Calculated properties

hybrid DFT (HSE06) run on Ti2CoIn [C2/m], (110) surface, 9.0 Å film finished: calculated band gap = 0.00 eV
DFT-PBEsol run on Zr₄GaSi(101) surface [P4/mcc], 4.1 Å slab finished: surface formation energy = 2.02 J/m^2